[r2SCAN+rVV10] amorphous LaAlO3, reaction Al-O + H2O → Al-OH + H-O of one molecule with one Al-O bond, at one 1.71 Å bond picked for a low transition state, with the attacked Al bonded to 4 O, and the leaving O to 1 Al and 2 La at angles of 128° and 130° to the bond, at the transition state (remark: a learned potential made the glass; other bonds change too; the attacked bond doesn't fully break): Bader atomic charge Q of the attacked aluminum centre = 2.48 e, partial charge (Bader) on the leaving O = -1.53 e, QTAIM charge of the molecule's O atom = -1.42 e, AIM charge on the hydrogen atom being transferred = 0.65 e